Calculated properties

According to r2SCAN on HSE06 geometries, Ca on Al's site next to Zn on Al's site in α-Al2O3 [R-3c] (charge -1, spin 1/2, about C1 symmetry, nucleus: Al with 6 O at 1.85 to 1.98 Å, 1.85 Å from the atom with the most spin) has a quadrupole coupling eQVzz/h of ²⁷Al of -2.31 MHz and a net spin on the atom (in its Voronoi cell) of -0.004 electrons.

According to HSE06 on r2SCAN+rVV10 geometries, the nonpolar orthorhombic Pbcn polymorph of HfO2 at an Gd cation fraction of 6.25% and a compensating O-vacancy site fraction of 1.56% (epitaxially strained to the (001) plane of the polar phase at -3% biaxial strain, in its own lowest-energy orientation, single Hf30Gd2O63 SQS) (remark: not checked against measurements; 4f levels left out) has a highest filled level relative to the polar Pca21 film's (aligned at the anions) of -0.33 eV and a lowest empty level relative to the polar Pca21 film's (aligned at the anions) of -0.38 eV.

At the binary-encounter-Bethe (BEB) theory on G0W0 levels//ωB97X-D3(BJ) level, gaseous BFI2 (name: fluorodiiodoborane) (remark: not checked against measurements) shows an electron-impact ionization rate coefficient (Maxwellian electrons, kT = 2 eV) of 5.3e-16 m³/s, an electron-impact ionization rate coefficient (Maxwellian electrons, kT = 3 eV) of 4.1e-15 m³/s, an electron-impact ionization rate coefficient (Maxwellian electrons, kT = 5 eV) of 2.4e-14 m³/s and an electron-impact ionization rate coefficient (Maxwellian electrons, kT = 10 eV) of 1.1e-13 m³/s.

According to transition-state theory on r2SCAN+rVV10 with RPBE's prefactor, a single Zr adatom at a close-packed step of fcc Co(100) (remark: this method missed its lab check on barriers; the prefactor is assumed, and may be tenfold off) has a rate per path of descending the step by exchange (25 °C) of 15000 s⁻¹, a rate per path of descending the step by exchange (100 °C) of 600000 s⁻¹, a rate per path of descending the step by exchange (250 °C) of 4.1e+07 s⁻¹ and a rate per path of descending the step by exchange (400 °C) of 4.3e+08 s⁻¹.

According to rev-vdW-DF2, an ordered monolayer of the thiol C8H18S (R-SH → RS* + H*, R = octyl, H* on a surface anion) on bare rutile GeO2(110) (3.74 molecules per nm², 2 per cell) (remark: not checked against measurements; sensitive to the slab's thickness) has a reaction energy per molecule (from the uncoated surface and the gas, negative if favourable) of -1.82 eV and a reaction energy per area (from the uncoated surface and the gas, negative if favourable) of -6.8 eV/nm².

According to ωB97M-V/C-PCM//B3LYP-D4, Si–N bond cleavage in the silicon nitride cluster model Si(OH)2F-NHSiH3 by HF with H3PO4 in aqueous solution (associative route in 1 M pre-associated etchant with 3 extra explicit solvent waters) (remark: this method missed its lab check; the change with temperature is unreliable; ωB97M-V's Si-N barriers are far below those from measured etch rates) has a log10 of the Eyring rate per bond in s⁻¹ (80 °C, 1 mol/L of preassociated etchant) of 2.5 and a log10 of the Eyring rate per bond in s⁻¹ (160 °C, 1 mol/L of preassociated etchant) of 2.2.

At the DD-r2SCAN level, the Ca_Y–Ca_Y complex in cubic yttrium oxide (lowest-energy configuration for each charge state) (remark: the pair may not be bound; not checked against measurements) shows a lowest principal value of the elastic dipole (positive if it expands the crystal) (charge -2, Fermi level at the valence band top) of 6.1 eV, a middle principal value of the elastic dipole (positive if it expands the crystal) (charge -2, Fermi level at the valence band top) of 6.3 eV and a highest principal value of the elastic dipole (positive if it expands the crystal) (charge -2, Fermi level at the valence band top) of 7.7 eV.

At the r2SCAN level, Ta_W in a-Ru46W28N26 (unweighted average over sites) (remark: not checked against measurements; a learned potential made the glass; only 2 sites gave a value; sites were chosen for an easy hop of the host's atom) shows a binding energy to a neighbouring W vacancy (positive if they attract) of -0.12 eV, a barrier to hop into a neighbouring W vacancy of 1.09 eV and an activation energy of the vacancy hop relative to W's own (barrier difference less binding) of -0.09 eV.

According to r2SCAN+rVV10, lithium-doped Hf0.5Zr0.5O2, monoclinic P21/c polymorph, 6.25% cation-site substitution, 4.69% of O sites vacant as compensation (no applied stress, one SQS realization with cell contents Hf15Zr15Li2O61) has a mean static permittivity (at fixed strain) of 17.6, a lowest principal static permittivity (at fixed strain) of 15.3, a middle principal static permittivity (at fixed strain) of 18.4 and a highest principal static permittivity (at fixed strain) of 19.1.

At the HSE06 ΔSCF on r2SCAN geometries level, an O atom (neighbours Ga at 1.80 Å (which has 4 O), Ga at 1.83 Å (4 O); 2.56 Å from the defect) at interstitial H (charge -1; as H on metal; nearest metals Ga at 1.7 Å, Zn at 1.9 Å, Ga at 2.5 Å, Ga at 2.6 Å and Ga at 3.2 Å) in amorphous phase of In-Ga-Zn-O with 1:4:1 cation stoichiometry (remark: not checked against measurements; a learned potential made the glass; usually not the lowest form at this charge; without the cell's charged background, about 0.2 eV higher per unit of positive charge) shows a core-level O 1s binding-energy shift (relative to its element's mean in the defect-free film) of -0.75 eV.

At the HSE06 on r2SCAN geometries level, the 91 O atoms in amorphous phase of In-Ga-Zn-O with 2:1:2 cation stoichiometry (pristine structure from quench run 5) (remark: such values missed their lab check; a learned potential made the glass) shows a mean size of the quadrupole coupling C_Q of ¹⁷O (over all) of 3.58 MHz, a mean size of the quadrupole coupling C_Q of ¹⁷O (over the 38 bonded to 3 metals) of 4.75 MHz and a mean size of the quadrupole coupling C_Q of ¹⁷O (over the 53 bonded to 4 metals) of 2.75 MHz.

At the r2SCAN on HSE06 geometries level, the Ga_Si–S_Si complex in Si (silicon) (charge 0, spin 1/2, about C3v symmetry, nucleus: Ga with 3 Si at 2.38 Å and 1 S at 2.59 Å, part of the defect, 4.0 Å from the atom with the most spin) (remark: probably depends on the cell's size) shows a net spin on the atom (in its Voronoi cell) of 0.021 electrons.